DFT results

Calculations on an ultrathin sheet of SnMgS$_{2}$ (+1% uniaxial strain along a shortest lattice vector) with DFT-PBE (remark: doubtful) yield an ionization energy of 6.17 eV.

Calculations on PbSi$_{3}$C$_{2}$Ge$_{2}$ (No. 38) (at 10 GPa) with DFT (LDA) yield a calculated bandgap of 0.00 eV.

With DFT-PBEsol, we obtain for MgZnSn2O6 (R3) a lowest Γ-point phonon frequency excluding acoustic modes (imaginary reported as negative) of 124.3 cm-1.

With PET-OMat-S+D3(BJ) (machine-learned potential), we obtain for SnGeSe$_{4}$ (No. 82) (+1.5% biaxial strain in the (001) plane, other dimensions held) (remark: doubtful: it relaxed to a cell whose proportions differ from the given one's by over 8%) an energy difference ΔE with respect to the unstrained lattice of 1.358 meV atom⁻¹ and a half-trace of the in-plane stress tensor (compression negative) of 0.506 GPa.

Calculations on Al$_{2}$PAs (No. 115) with DFT-PBEsol yield an elastic stiffness c13 of 60.23 GPa, an elastic stiffness c33 of 116.8 GPa, an elastic stiffness c44 of 55.03 GPa, a Hill-averaged Poisson ratio of 0.273, a Vickers hardness (empirical model) of 6.411 GPa and a longitudinal wave velocity of the polycrystalline aggregate of 6.662 km s⁻¹.

Calculations on InPb4Te5 (I4/mmm) (-1% uniaxial strain along [100]) with DFT-r2SCAN yield an energy difference ΔE with respect to the unstrained lattice of 0.490 meV atom⁻¹ and a uniaxial stress σ (positive in tension) of -0.477 GPa.

With HSE03, we obtain for Ga2InP2As (Imm2) a calculated E$_{g}$^dir of 1.435 eV.

Calculations on PbGeO$_{3}$ (No. 221) with DFT-PBEsol (remark: doubtful) yield a density of states within about 0.2 eV of the Fermi energy of 0.024 states/eV per atom.

With DFT-r2SCAN, we obtain for orthorhombic HfNbO4 (#18) a density of states within about 0.4 eV of the Fermi energy of 0.486 states/eV per atom.

With DFT-r2SCAN, we obtain for Fe$_{2}$Rb$_{2}$CsF$_{7}$ (No. 139) a largest atomic spin magnetic moment of 3.680 μB.

Calculations on Mo$_{3}$W$_{2}$Nb (No. 12) (+1.6% biaxial strain in the (010) plane) with DFT-PBEsol yield a volume of 16.1 Å³ per atom.

With DFT (LDA), we obtain for Sn$_{3}$SiC$_{2}$ (No. 156) (at 2 GPa) a calculated bandgap of 0.00 eV.

With DFT-PBEsol, we obtain for InAgI$_{2}$ (No. 140) (-1% biaxial strain in the (110) plane) an energy difference ΔE with respect to the unstrained lattice of 0.836 meV atom⁻¹ and a half-trace of the in-plane stress tensor (compression negative) of -0.424 GPa.

Calculations on Ni$_{2}$ZrSb (No. 194) with SevenNet-0 (machine-learned potential) yield a G$_{Hill}$ of 31.51 GPa, a Young's modulus (Voigt–Reuss–Hill average) of 88.00 GPa, an elastic stiffness c11 of 177.5 GPa, an elastic stiffness c12 of 139.8 GPa, an elastic stiffness c13 of 107.9 GPa and an elastic stiffness c33 of 211.1 GPa.

With rev-vdW-DF2, we obtain for MnCrP$_{2}$S$_{6}$ (No. 5) (+1.5% biaxial strain in the (001) plane) a calculated bandgap of 0.00 eV.

With DFT (LDA), we obtain for MoW$_{3}$O$_{12}$ (No. 107) a calculated bandgap of 0.31 eV.

Calculations on CdF$_{2}$ (No. 136) (-2.4% biaxial strain in the (001) plane) with DFT-PBEsol yield a CBM effective mass of 0.41 m_0. In experiments on unstrained CdF2 (Fm-3m), the electron mass is 0.4 m_e.

Calculations on WNiSr$_{2}$O$_{6}$ (No. 127) with CHGNet 0.3.0 (machine-learned potential) yield a total energy with respect to the I4/m-ordered phase of 101.0 meV atom⁻¹.

With DFT-r2SCAN, we obtain for Ta$_{2}$HfGe$_{6}$ (No. 21) (-3% biaxial strain in the (100) plane, other dimensions held) a mean NN distance of 2.607 Å, a shortest Hf–neighbor distance in the first coordination shell of 2.660 Å and a longest Hf bond length in the first coordination shell of 2.851 Å.

With DFT-PBEsol, we obtain for Nb$_{2}$YLaO$_{8}$ (No. 5) (+3% biaxial strain in the (010) plane) a longest O bond length in the first coordination shell of 1.934 Å and a relative change in the (010) interplanar spacing of -2.293 %.

With PBEsol+D3(BJ), we obtain for Cd$_{10}$SSe$_{8}$Te (No. 8) (remark: doubtful) a hole eff. mass (directional harmonic avg.) of 0.150 m_0.

With DFT-PBE, we obtain for NaCrSSe (R3m) an a-axis length of 3.679 Å, a cell length c of 20.01 Å, a theoretical density of 3.950 g/cm3 and a mean NN distance of 2.578 Å.

With DFT-PBEsol, we obtain for In$_{2}$Zr$_{3}$Sr$_{3}$N$_{2}$ (No. 115) (+2.4% biaxial strain in the (001) plane) an a-axis length of 4.889 Å, a cell length c of 9.439 Å, a theoretical density of 5.845 g/cm3, a mean NN distance of 2.539 Å, a shortest In–neighbor distance in the first coordination shell of 3.235 Å and a longest In bond length in the first coordination shell of 3.569 Å.

Calculations on PbGe$_{2}$SiO$_{8}$ (No. 5) (on the lattice of SnGe2SiO8) with DFT-PBE yield a mean NN distance of 1.740 Å and a mean distance d$_{avg}$ of the 4 nearest atoms from the Pb site of 2.097 Å.